{"compound": "HfCoGa5", "space_group": "P4/mmm", "system": "+0.5% biaxial strain in the (001) plane", "method": "PW91", "D(E) averaged from about 0.2 eV below to about 0.2 eV above EF [states/eV per atom]": 0.386}